Simulation summary

According to r2SCAN meta-GGA, Hf2PdH2 (space group I4/mmm) has a spectral extent of optical hyperbolicity of 0.00 eV. According to r2SCAN + SOC, CaNi2Pt3 (space group P6/mmm) has an orbital moment of Ni for c-axis magnetisation of 0.019 Bohr magnetons and an orbital moment per Ni atom (M ∥ a) of 0.016 Bohr magnetons. According to r2SCAN with HSE06 band edges, interstitial H in Ba3SrO4 (space group Cmmm) (in the growth that favours it most) has a formation energy with the Fermi level at midgap of 0.41 eV. According to r2SCAN meta-GGA, SrAu2InAl (space group I-4m2) has an EFG tensor eigenvalue Vzz for Au of -6.91 ×10²¹ V/m² and a η of the EFG at Au of 0.03. According to r2SCAN0, B27 titanium monosilicide has a formation enthalpy of -0.8 eV atom⁻¹. Measurements on it find a formation enthalpy of -39.2 kcal/mol (298 K). At the r2SCAN + SOC level, VFeCoRu (space group Pmmm) shows an anisotropy field of 1.6 T. According to HSE06 hybrid DFT, Te on the Bi site in BiSb3Te6 (space group Cm) (remark: further charges may be stable) has an E(+1/0) - E_VBM of 0.41 eV, an E_CBM - E(+1/0) of 0.11 eV, an E(0/-1) - E_VBM of 0.49 eV and an E_CBM - E(0/-1) of 0.02 eV. According to r2SCAN meta-GGA, Cd2SnGeP4 (space group I-4) has a h⁺ polaron eff. mass of 0.35 mₑ. According to r2SCAN + SOC, β-Zr2N2S (remark: The undoped crystal's own electrons and holes change the coefficient by 10 μV/K or more up to 10¹⁸ per cm³ at 900 K, and the second set's often at heavier doping and lower temperature too. Those values hang on the gap, and on giving electrons and holes the same relaxation time. r2SCAN usually makes a gap too narrow. HSE06 gives these bands a gap of 1.43 eV) has an intrinsic Seebeck coefficient at 900 K of -99 μV/K. According to r2SCAN + SOC, MgZrMn2Ge2 (space group P4mm) has an orbital moment of Mn for c-axis magnetisation of 0.013 Bohr magnetons, an orbital moment per Zr atom (M ∥ a) of -0.011 Bohr magnetons and an orbital moment per Mn atom (M ∥ a) of 0.014 Bohr magnetons. At the DD-RSH-CAM level, V on Nb's site in sulvanite Cu3NbTe4 (space group P-43m) shows an E(0/-1) - E_VBM of 0.40 eV, an E_CBM - E(0/-1) of 1.23 eV, an E(-1/-2) - E_VBM of 1.08 eV and an E_CBM - E(-1/-2) of 0.55 eV. At the HSE06 + SOC level, SrCaZnAsP (space group Cmc21) shows an intrinsic a-axis thermopower at 600 K of -663 μV/K, a Seebeck coefficient Sb of the undoped material at 600 K of 268 μV/K and an intrinsic Seebeck coefficient along the c axis at 600 K of 263 μV/K. According to HSE06 hybrid DFT, Rb6Cl5 (space group C2/m) has a calculated Eg of 0.7 eV. According to r2SCAN+U, Li2EuGeS4 (space group I-42m) has a Néel point of 4.5 K, a mean-field transition temperature TMF of 6.0 K, a TCW of -6.8 K, a width of the magnon spectrum of 0.47 meV and a maximum magnon propagation speed of 0.27 km/s. At the r2SCAN+rVV10 level, PbSnTe2 (space group P4/mmm) shows a density of states at the Fermi level with spin-orbit coupling of 0.013 per eV per atom. At the r2SCAN + SOC level, CaMnTe2 (space group P-3m1) shows an orbital magnetic moment of manganese with spins along [0.50 1 0.35] of 0.025 Bohr magnetons and an orbital moment per Mn atom (M ∥ a) of 0.025 Bohr magnetons. According to r2SCAN with HSE06 band edges, interstitial Ba in orthorhombic barium indate (in the growth that favours it most) (remark: further charges may be stable) has an energy of formation for net charge +2 with the electron chemical potential at the VBM of -1.07 eV, an energy of formation for net charge +1 with the electron chemical potential at the VBM of 1.04 eV and an energy of formation for net charge 0 with the electron chemical potential at the VBM of 3.21 eV. According to r2SCAN with HSE06 band edges, a substitutional W impurity at the Ta site in beta-lithium orthotantalate (space group C2/c) (in the growth that favours it most) has a formation energy with the Fermi level at midgap of -0.47 eV. At the r2SCAN + SOC level, BaMnGe (space group P4/nmm) shows a magnetocrystalline anisotropy energy per unit volume of 0.19 MJ/m³ and a magnetocrystalline energy of 0.094 meV per magnetic atom. At the r2SCAN + SOC level, cinnabar mercuric telluride (remark: The undoped crystal's own electrons and holes change the coefficient by 10 μV/K or more up to 10¹⁸ per cm³ at 600 K and up to 10¹⁹ at 900 K, and the second set's often at heavier doping and lower temperature too. Those values, of which some even have their sign reversed, hang on the gap, and on giving electrons and holes the same relaxation time. r2SCAN usually makes a gap too narrow. HSE06 gives these bands a gap of 0.89 eV) shows an intrinsic a-axis thermopower at 300 K of -459 μV/K and an intrinsic Seebeck coefficient along the c axis at 300 K of -1037 μV/K. At the r2SCAN+rVV10 level, Cs5N2I4 (space group P2/m) shows an average volume per atom of 43 Å³/atom. At the r2SCAN meta-GGA level, MgMn2Au4Al (space group P4/mmm) shows an unsigned quadrupole coupling constant (QCC) of Au of 31.0 MHz and a highest ν_NQR(Au) of 17.1 MHz. At the r2SCAN + SOC level, Y2MnAlC (space group P4/mmm) shows an orbital moment of Mn for c-axis magnetisation of 0.006 Bohr magnetons and an orbital moment per Mn atom (M ∥ a) of 0.002 Bohr magnetons. At the HSE06 + SOC level, Al0.0625Ga0.9375N/In0.25Al0.75N on GaN(10−10) shows a barrier height for electrons going from Al0.0625Ga0.9375N to In0.25Al0.75N of -0.067 eV and a calculated bandgap of In0.25Al0.75N of 3.526 eV. At the r2SCAN meta-GGA level, CoFeCrO4 (space group Imma) shows a Curie temperature of 477 K, a mean-field transition temperature TMF of 616 K, a TCW of -626 K, a width of the magnon spectrum of 99 meV, a spin wave stiffness parameter Dsw of 1740 meV Å² and a micromagnetic exchange stiffness of 9.5 pJ/m. Measurements on CoFeCrO4 (spinel, Fd-3m) find a Curie temperature of 430 K. According to r2SCAN + SOC, NiPd6Al (space group Cmmm) has a magnetocrystalline anisotropy energy per unit volume of 0.29 MJ/m³ and a magnetocrystalline energy of 0.21 meV per magnetic atom. According to r2SCAN+U, tavorite-type iron fluorosulfate (space group C2/c) (at 600 K) has a lattice thermal conductivity along the a axis within a single 100 nm grain of 3.1 W m⁻¹ K⁻¹, a b-axis κph within one 100 nm crystallite of 1.3 W m⁻¹ K⁻¹ and a c-axis κph within one 100 nm crystallite of 2.8 W m⁻¹ K⁻¹. According to HSE06 + SOC, holes in ordered WSe1.5S0.5 (space group P-6m2) has a (S²σ/τ)_max at T = 300 K of 7.6 ×10¹⁰ W/(m K² s), a (S²σ/τ)_max at T = 600 K of 17 ×10¹⁰ W/(m K² s) and a (S²σ/τ)_max at T = 900 K of 27 ×10¹⁰ W/(m K² s). At the r2SCAN + SOC level, ordered Cr2Ga0.5Al0.5C (space group P-6m2) shows a magnetocrystalline anisotropy energy per unit volume of 0.077 MJ/m³ and a magnetocrystalline energy of 0.011 meV per magnetic atom. At the r2SCAN meta-GGA level, Ge with an amorphous Sr0.7Ga0.3O1.15 overlayer (remark: a learned potential made the glass; this method failed its lab check) shows a ρ (insulator) of 4.501 g cm⁻³ and an electronic dielectric constant of the gate insulator of 3.197. According to r2SCAN + SOC, AgMnOTe (space group P4/nmm) has an orbital moment of Mn for c-axis magnetisation of -0.012 Bohr magnetons, an orbital moment μL of Mn with magnetisation parallel to [110] of 0.008 Bohr magnetons and an orbital moment μL of Te with magnetisation parallel to [110] of -0.007 Bohr magnetons. At the r2SCAN meta-GGA level, Y11Mg9Cu4 (space group Cmmm) shows an EFG tensor eigenvalue Vzz for Cu of 3.98 ×10²¹ V/m², a η of the EFG at Cu of 0.58, an unsigned quadrupole coupling constant (QCC) of Cu of 21.2 MHz and a highest ν_NQR(Cu) of 11.2 MHz.